DFT results

Formula, Case, Theory, Remark, Elastic constant C44 [GPa], Elastic constant C55 [GPa], Elastic constant C66 [GPa]
polar orthorhombic (Pca21) ZrO2 with Ba on 3.12% of the cation sites and Nb on 6.25% of the cation sites, "stress-free, one quasi-random Zr29Nb2BaO64 cell, single domain, axis 1 the long one and 3 along the polarization as counted from fluorite", LDA, not checked against measurements, 82, 88, 121
"Pca2₁ Hf0.5Zr0.5O2 with 6.25% Sc on cation sites, compensated by vacancies on 1.56% of O sites", "(111) film at +1% biaxial strain, one quasi-random Hf15Zr15Sc2O63 cell, single domain, axis 1 the long one and 3 along the polarization as counted from fluorite", r2SCAN+rVV10, not checked against measurements, 83, 78, 115
orthorhombic Pca2_1 Hf0.5Zr0.5O2 with Al and Y on 3.12% and 3.12% of the cation sites and compensating V_O on 1.56% of the O sites, "stress-free, one quasi-random Hf15Zr15AlYO63 cell, single domain, axis 1 the long one and 3 along the polarization as counted from fluorite", r2SCAN, not checked against measurements, 82, 71, 111
"ZrO2 in the polar orthorhombic Pca2_1 structure with Ce replacing 12.5% of the cations, the dopants filling adjacent (001) cation planes of the polar phase in turn", "stress-free, Zr28Ce4O64 cell, single domain, axis 1 the long one and 3 along the polarization as counted from fluorite", r2SCAN+rVV10, not checked against measurements, 82, 76, 111
polar orthorhombic Hf0.5Zr0.5O2 containing Si on 6.25% of cation sites and uncompensated V_O on 3.12% of O sites, "stress-free, one quasi-random Hf15Zr15Si2O62 cell, single domain, axis 1 the long one and 3 along the polarization as counted from fluorite", r2SCAN, not checked against measurements; the polar phase is strongly distorted, 75, 25, 83
polar Pca2₁ ZrO2 with anion-site N at 3.12% and charge-compensating O vacancies at 1.56% of the O sites, "(001) film at 0% biaxial strain, Zr32O61N2 cell, single domain, axis 1 the long one and 3 along the polarization as counted from fluorite", LDA, not checked against measurements, 81, 87, 119
polar orthorhombic HfO2 (space group Pca2_1) with 6.25% of the cations replaced by Sc and 6.25% by Ta, "stress-free, one quasi-random Hf28Sc2Ta2O64 cell, single domain, axis 1 the long one and 3 along the polarization as counted from fluorite", PBEsol, not checked against measurements, 90, 90, 131
polar orthorhombic (Pca21) Hf0.5Zr0.5O2 with Lu on 6.25% of the cation sites and Ta on 6.25% of the cation sites, "stress-free, one quasi-random Hf14Zr14Lu2Ta2O64 cell, single domain, axis 1 the long one and 3 along the polarization as counted from fluorite", r2SCAN+rVV10, not checked against measurements, 92, 93, 132
polar orthorhombic (Pca21) HfO2 with Cd on 3.12% of the cation sites and compensating vacancies on 1.56% of the O sites, "stress-free, one quasi-random Hf31CdO63 cell, single domain, axis 1 the long one and 3 along the polarization as counted from fluorite", PBEsol, not checked against measurements, 85, 85, 121
"Pca2₁ ZrO2 with 3.12% Ca on cation sites, compensated by vacancies on 1.56% of O sites", "(001) film at +2% biaxial strain, one quasi-random Zr31CaO63 cell, single domain, axis 1 the long one and 3 along the polarization as counted from fluorite", LDA, not checked against measurements, 78, 72, 100
"Pca2₁ Hf0.5Zr0.5O2 with 6.25% Lu on cation sites, compensated by vacancies on 1.56% of O sites", "(001) film at 0% biaxial strain, one quasi-random Hf15Zr15Lu2O63 cell, single domain, axis 1 the long one and 3 along the polarization as counted from fluorite", r2SCAN, not checked against measurements, 85, 79, 116
polar Pca2₁ HfO2 with anion-site N at 3.12% and charge-compensating O vacancies at 1.56% of the O sites, "(111) film at 0% biaxial strain, Hf32O61N2 cell, single domain, axis 1 the long one and 3 along the polarization as counted from fluorite", PBEsol, not checked against measurements, 86, 87, 123
polar orthorhombic (Pca21) ZrO2 with Zn on 3.12% of the cation sites and compensating vacancies on 1.56% of the O sites, "(001) film at -2% biaxial strain, one quasi-random Zr31ZnO63 cell, single domain, axis 1 the long one and 3 along the polarization as counted from fluorite", r2SCAN+rVV10, not checked against measurements, 83, 89, 132
polar orthorhombic (Pca21) ZrO2 with Yb on 6.25% of the cation sites and compensating vacancies on 1.56% of the O sites, "stress-free, one quasi-random Zr30Yb2O63 cell, single domain, axis 1 the long one and 3 along the polarization as counted from fluorite", LDA, not checked against measurements, 80, 81, 116
polar orthorhombic (Pca21) ZrO2 with Mn on 6.25% of the cation sites and compensating vacancies on 3.12% of the O sites, "stress-free, one quasi-random Zr30Mn2O62 cell, single domain, axis 1 the long one and 3 along the polarization as counted from fluorite", LDA, not checked against measurements, 72, 74, 107
"ferroelectric orthorhombic phase of ZrO2 with 6.25% Ce on cation sites, the dopants filling neighbouring cation layers perpendicular to [010] one after another", "stress-free, Zr30Ce2O64 cell, single domain, axis 1 the long one and 3 along the polarization as counted from fluorite", LDA, not checked against measurements, 84, 89, 123
"Pca2₁ ZrO2 with 6.25% Sc on cation sites, compensated by vacancies on 1.56% of O sites", "(001) film at -3% biaxial strain, one quasi-random Zr30Sc2O63 cell, single domain, axis 1 the long one and 3 along the polarization as counted from fluorite", LDA, not checked against measurements, 77, 96, 138
"Pca2₁ ZrO2 with 12.5% Nd on cation sites, compensated by vacancies on 3.12% of O sites", "stress-free, one quasi-random Zr28Nd4O62 cell, single domain, axis 1 the long one and 3 along the polarization as counted from fluorite", r2SCAN, not checked against measurements; the polar phase is strongly distorted, 66, 56, 74
polar orthorhombic (Pca21) ZrO2 with Ce on 25% of the cation sites, "stress-free, one quasi-random Zr24Ce8O64 cell, single domain, axis 1 the long one and 3 along the polarization as counted from fluorite", HSE06, not checked against measurements; the polar phase is strongly distorted, 72, 57, 87
polar orthorhombic ZrO2 (space group Pca2_1) with 6.25% of the cations replaced by Sc and 6.25% by V, "stress-free, one quasi-random Zr28Sc2V2O64 cell, single domain, axis 1 the long one and 3 along the polarization as counted from fluorite", HSE06, not checked against measurements; the polar phase is strongly distorted, 71, 40, 77
polar orthorhombic ZrO2 (space group Pca2_1) with 6.25% of the cations replaced by Sc and 6.25% by Ta, "stress-free, one quasi-random Zr28Sc2Ta2O64 cell, single domain, axis 1 the long one and 3 along the polarization as counted from fluorite", HSE06, not checked against measurements, 89, 81, 120
polar orthorhombic ZrO2 (space group Pca2_1) with 6.25% of the cations replaced by Gd and 6.25% by Ta, "stress-free, one quasi-random Zr28Gd2Ta2O64 cell, single domain, axis 1 the long one and 3 along the polarization as counted from fluorite", r2SCAN, not checked against measurements, 83, 79, 116
polar orthorhombic (Pca21) ZrO2, "(011) film at 0% biaxial strain, single domain, axis 1 the long one and 3 along the polarization as counted from fluorite", PBEsol, not checked against measurements, 82, 85, 121
"Si-substituted Pca2₁ ZrO2, 6.25% of cation sites", "(111) film at 0% biaxial strain, one quasi-random Zr30Si2O64 cell, single domain, axis 1 the long one and 3 along the polarization as counted from fluorite", LDA, not checked against measurements, 74, 46, 95
polar orthorhombic HfO2 containing Si on 6.25% of cation sites and uncompensated V_O on 3.12% of O sites, "stress-free, one quasi-random Hf30Si2O62 cell, single domain, axis 1 the long one and 3 along the polarization as counted from fluorite", LDA, not checked against measurements, 94, 82, 123
polar orthorhombic ZrO2 containing Si on 6.25% of cation sites and uncompensated V_O on 3.12% of O sites, "stress-free, one quasi-random Zr30Si2O62 cell, single domain, axis 1 the long one and 3 along the polarization as counted from fluorite", LDA, not checked against measurements, 77, 61, 98
orthorhombic Pca2_1 HfO2 with La and Y on 6.25% and 6.25% of the cation sites and compensating V_O on 3.12% of the O sites, "stress-free, one quasi-random Hf28La2Y2O62 cell, single domain, axis 1 the long one and 3 along the polarization as counted from fluorite", LDA, not checked against measurements, 60, 68, 88
"Pca2₁ HfO2 with 6.25% Sr on cation sites, compensated by vacancies on 3.12% of O sites", "(001) film at +2% biaxial strain, one quasi-random Hf30Sr2O62 cell, single domain, axis 1 the long one and 3 along the polarization as counted from fluorite", PBEsol, not checked against measurements, 78, 56, 86
"Ge-substituted Pca2₁ Hf0.5Zr0.5O2, 6.25% of cation sites", "(001) film at -2% biaxial strain, one quasi-random Hf15Zr15Ge2O64 cell, single domain, axis 1 the long one and 3 along the polarization as counted from fluorite", LDA, not checked against measurements, 89, 95, 142
"orthorhombic (oIII, Pca2_1) Hf0.75Zr0.25O2 with 6.25% of its oxygen sites left vacant without charge compensation", "stress-free, one quasi-random Hf24Zr8O60 cell, single domain, axis 1 the long one and 3 along the polarization as counted from fluorite", HSE06, not checked against measurements, 93, 87, 128
"Pca2₁ ZrO2 with 3.12% Ba on cation sites, compensated by vacancies on 1.56% of O sites", "(001) film at +3% biaxial strain, one quasi-random Zr31BaO63 cell, single domain, axis 1 the long one and 3 along the polarization as counted from fluorite", PBEsol, not checked against measurements, 68, 37, 71
"orthorhombic (oIII, Pca2_1) HfO2 with 4.69% of its oxygen sites left vacant without charge compensation", "stress-free, Hf32O61 cell, single domain, axis 1 the long one and 3 along the polarization as counted from fluorite", r2SCAN, not checked against measurements, 95, 93, 136